DFT results

| Crystal | Space group | Method | Remark | Energy of mixing from Se and S in the P3121 structure [meV/atom] |
|---|---|---|---|---|
| Se<sub>5</sub>S | No. 5 | rSCAN | doubtful: it includes the strain energy of another functional's geometry | 12.59 |
| Se<sub>2</sub>S | No. 5 | r²SCAN+rVV10 | doubtful: it includes the strain energy of another functional's geometry | 25.61 |
| Se<sub>8</sub>S | No. 1 | PBEsol+D3 | doubtful: it includes the strain energy of another functional's geometry | 17.86 |